AlClF(a) → AlF(a) + Cl(a) on RuAl(110)-Al/Ru was studied in optB88-vdW//rev-vdW-DF2 (remark: the same calculation in rev-vdW-DF2 missed its lab check), where its activation energy from the adsorbed reactant equals 0.16 eV.

Within ωB97M-V//ωB97X-D3(BJ), the gas-phase protolysis Al(CH3O)(CH3)Cl + CH3OH → Al(CH3O)2Cl + CH4 is found to have an enthalpy change of the reaction at 298 K of -120.3 kJ/mol, a molar Gibbs energy change on reaction at 100 °C and a pressure of 1 bar of -107.4 kJ/mol, a molar Gibbs energy change on reaction at 200 °C and a pressure of 1 bar of -103.4 kJ/mol, a molar Gibbs energy change on reaction at 300 °C and a pressure of 1 bar of -99.2 kJ/mol and a molar Gibbs energy change on reaction at 400 °C and a pressure of 1 bar of -95.0 kJ/mol.

Mg in place of Hf at the 180° domain wall on (100) in polar orthorhombic (Pca21) HfO2 (with the tetragonal pattern reversed and the polar layers in register, charge -2, defect at (0, 0, 0) of the non-polar parent's cell, one defect per 51 Å² of wall, wall moving with oxygen crossing the cation plane) was studied in HSE06 on r2SCAN+rVV10 geometries (remark: not checked against measurements; uncorrected for its images' field, which can attract the wall), where its energy barrier for the domain wall to step through the defect in the easier direction equals 0.033 eV, its harder-direction activation barrier for a domain-wall step across the defect equals 0.534 eV, its overall barrier to wall passage through the defect, lower-barrier direction equals 0.453 eV and its overall barrier to wall passage through the defect, higher-barrier direction equals 0.534 eV.

gaseous W(C2H4)(CO)5⁻ (in loosely held pieces, anion of: pentacarbonyl(ethylene)tungsten) was studied in ωB97M-V//ωB97X-D3(BJ), where its lowest-energy spin multiplicity equals 2.

Within r2SCAN meta-GGA, a Zn atom (bonded to 3 O; to 4 O without the defect; 1.97 Å from the defect) at an O vacancy holding one H (charge -1; as H on metal; the missing O was bonded to 1 Ga and 3 Zn; nearest metals Zn at 1.5 Å, Ga at 1.7 Å, Zn at 2.0 Å, Zn at 2.3 Å and Ga at 3.5 Å) in amorphous mixed oxide of indium, gallium and zinc in the atomic proportions 1:3:6 (remark: not checked against measurements; a learned potential made the glass; metals trap two of the electrons, and in HSE06 such forms are almost never as stable as charge +1; without the cell's charged background, about 0.2 eV higher per unit of positive charge; with the core hole its sign may differ) is found to have a Zn 1s binding energy shift in the initial-state approximation, relative to the Zn mean in the pristine film of 0.51 eV and a Zn 1s binding energy shift in the initial-state approximation, relative to the same atom without the defect of 0.26 eV.

an isolated slab with 6 metal-atom layers built from bulk P42/nmc Hf0.5Zr0.5O2 in the (101) orientation (indexed on a 3.6 × 3.6 × 5.2 Å cell, Hf and Zr in alternate planes, with 2 H2O taken up on each face, doped with 2 Gd for Hf and 1 O vacancy per 45 Å² cell, dopants in the outermost cation layer at the face with the higher vacuum level before doping) was studied in LDA on r2SCAN+rVV10 geometries (remark: not checked against measurements), where its dopant solution energy (bixbyite Gd2O3 consumed, monoclinic HfO2 formed) equals -0.693 eV per Gd.

ferroelectric orthorhombic (Pca2_1) Hf0.5Zr0.5O2(111) sandwiched between short-circuited Ir(111) electrodes (6 cation planes thick, ordered alloy, fcc Ir strained to fit the film, abrupt single-domain model, polarization counted from cubic fluorite, with 1/2 O removed and 1/2 F added for each outermost cation at its top interface, polarized toward the top interface) was studied in TASK on r2SCAN+rVV10 geometries (remark: not checked against measurements), where its electron barrier shift ΔΦe at the upper interface (nonstoichiometric minus stoichiometric) equals -0.25 eV.

Within optB86b-vdW on r2SCAN geometries, carbon-site beryllium in C2 Si1 Ti3 [P6_3/mmc, No. 194] (remark: not checked against measurements) is found to have a Be impurity formation energy, referenced to bulk Be and diamond of 3.64 eV.

Within transition-state theory on PBEsol with r2SCAN+rVV10's prefactor, a single W adatom on the Cu(111) surface whose outermost layer is one-quarter Si (remark: not checked against measurements; functionals disagree on its spin; the added element's arrangement is assumed) is found to have a jump rate per path along the easiest diffusion direction at 25 °C of 3.8e-07 s⁻¹, a jump rate per path along the easiest diffusion direction at 100 °C of 0.0027 s⁻¹, a jump rate per path along the easiest diffusion direction at 250 °C of 69 s⁻¹ and a jump rate per path along the easiest diffusion direction at 400 °C of 19000 s⁻¹.

a vacant As site close to the coherent, pseudomorphic In0.5Al0.5As/In0.5Ga0.5As(001) interface (9.5 angstroms inside the In0.5Ga0.5As from interface 2, at a site with 2 Ga and 2 In bonds) was studied in HSE06 hybrid DFT (remark: one site in one model; a metastable level; this method missed its lab check), where its energy of the +3/+2 transition level relative to the valence-band edge of In0.5Ga0.5As equals 0.01 eV, its (+3/+2) charge transition level below the CBM of In0.5Ga0.5As equals 0.51 eV, its energy of the +3/+2 transition level relative to the valence-band edge of In0.5Al0.5As equals 0.23 eV and its (+3/+2) charge transition level below the CBM of In0.5Al0.5As equals 1.10 eV.

An O atom (bonded to 4 Zn; 2.64 Å from the defect) at an O vacancy holding one H (charge -1; as H on metal; the missing O was bonded to 2 Ga and 1 Zn; nearest metals Ga at 1.4 Å, Ga at 1.6 Å, Zn at 1.7 Å, Zn at 3.2 Å and Zn at 3.3 Å) in amorphous Ga-Zn oxide (Ga:Zn = 1:5) was studied in HSE06 on r2SCAN geometries (remark: such values missed their lab check; a learned potential made the glass; it may ionize in a larger cell; metals trap two of the electrons, and in HSE06 such forms are almost never as stable as charge +1), where its electric quadrupole coupling constant C_Q of the O-17 nucleus equals 2.02 MHz.

Within r2SCAN+rVV10, the band of the O-H stretch of hydrogen-bonded OH bonded to three Al (4 modes per cell) at the reacting site before the step O-H* + HfCl4 → O-HfCl3* + HCl on hydroxylated α-Al2O3(1-102), with 4.1 terminal OH and 4.1 bridging OH per nm² (1.2 nm² cell) (remark: such values missed their lab check in r2SCAN+rVV10) is found to have a minimum harmonic wavenumber among the band's modes of 2857 1/cm and a maximum harmonic wavenumber among the band's modes of 2868 1/cm.

The band of the antisymmetric deformation of CH3 bonded to N (mixed with the antisymmetric deformation of CH3 bonded to C; 2 modes per cell) at the reacting site after the step N-Hf(NH2)(NEtMe)2* + NH3 → N-Hf(NH2)2(NEtMe)* + HNEtMe (earlier: Hf(NEtMe)4 binds at N-H and loses NEtMe as HNEtMe, then NH3 replaces the grafted group's NEtMe with NH2, releasing HNEtMe) on NH2/NH-terminated β-Si3N4(0001) (6.0 NH2 nm⁻², 6.0 NH nm⁻²) (lateral cell size 1.5 nm²) was studied in r2SCAN+rVV10 (remark: such values missed their lab check in r2SCAN+rVV10; the product may have lower forms), where its intensity-weighted harmonic frequency ΣI_iω_i/ΣI_i equals 1484 1/cm and its ω_harm (D in place of H) equals 1066 1/cm.

a Si vacancy with added H near the interface of SiO2 on the polar faces of 4H-SiC (0.7 Å into the 4H-SiC from interface 1, the Si face, (0001), of 4H-SiC against SiO2) was studied in HISS (remark: one site in one model; includes a wider rearrangement of the stack; its rebonding leaves an atom further out short of a bond; a broken-symmetry spin state; not checked against measurements), where its energy required to remove the H atom to a free neutral atom at fixed defect charge -1 equals 4.19 eV.

Within r2SCAN ΔSCF on HSE06 geometries, a Hf atom (bonded to 5 O at 1.89 to 2.37 Å; 1.7 Å from the defect's centre; 0.5 Å into the amorphous HfO2 from the interface) at an O vacancy (charge 0; 0.5 Å into the amorphous HfO2 from the interface) in a stack of a-HfO2-coated a-Al2O3 (remark: atoms' shifts narrowly missed their lab check; one small model of the interface; the frozen core made Hf's shifts 21% too large in test molecules) is found to have a ΔBE (Hf 4f, same atom, with defect minus without) of -1.00 eV.

Within rev-vdW-DF2, adsorbed PH3 on Al-terminated Ni2Al3(10-11) is found to have a ΔZPVE on adsorption of 0.06 eV, a sum of net atomic Bader charges over the adsorbate of -0.17 e, a ΔΦ (after minus before adsorption) at one adsorbate per 1.21 nm² of -0.43 eV and a harmonic ν_max of the adsorbate of 2334 1/cm.